Simulation summary

formula & system & theory & remark & thermodynamic transition level ε(+2/+1) relative to the Si valence band maximum [eV] \\
\hline
an O vacancy near the interface of ZrO2/SiO2 on Si(001) & 0.4 Å into the amorphous SiO2 from interface 3, the second interface of SiO2 with ZrO2, at a site bonded to 1 Si + 2 Zr & HISS & one site in one model; a metastable level in HSE06; not converged with the cell's size; the same calculation in HSE06 missed its lab check & 0.94 \\